{"formula": "SrGeF", "sg": "R-3m, no. 166", "xc": "r2SCAN meta-GGA", "lowest zone-center optical phonon frequency (negative if imaginary) [cm-1]": 90.69}
{"formula": "CrCu3", "sg": "Fm-3m, no. 225", "xc": "MS-PBEl", "remark": "not the ground state", "computed bandgap [eV]": 0.0}
{"formula": "Cd4Hg3S6Se", "sg": "R3m, no. 160", "xc": "r2SCAN meta-GGA", "computed bandgap [eV]": 0.2}
{"formula": "Cu2YGaS4", "sg": "I-4, no. 82", "case": "same cell size and shape as Cu2InGaS4", "xc": "HSE06 hybrid DFT", "computed bandgap [eV]": 2.7}
{"formula": "PbCd3Zn2Se6", "sg": "Cm", "xc": "r2SCAN meta-GGA", "V/N [Å³/atom]": 27}
{"formula": "Sn5CdS6", "sg": "C2/m, no. 12", "xc": "SCAN+rVV10", "computed direct band gap [eV]": 0.596}
{"formula": "WMo2Mn", "sg": "F-43m", "xc": "r2SCAN meta-GGA", "computed bandgap [eV]": 0.0}
{"formula": "HfTi3C4", "sg": "Pm-3m, no. 221", "xc": "PET-OMat-S (machine-learned potential)", "compression modulus [GPa]": 244}